formula, system, method, mean Bader net atomic charge on yttrium [e], mean Bader net atomic charge on hafnium [e], mean Bader net atomic charge on oxygen [e]
"orthorhombic antipolar HfO2 (space group No. 61, Pbca) containing yttrium on 12.5% of its cation sites and charge-balancing oxygen vacancies on 3.12% of its O sites", "in-plane lattice fixed to the polar phase's (111) plane at 0% biaxial strain, most stable orientation of this phase, one Hf28Y4O62 special quasirandom structure", r2SCAN+rVV10, 2.25, 2.72, -1.37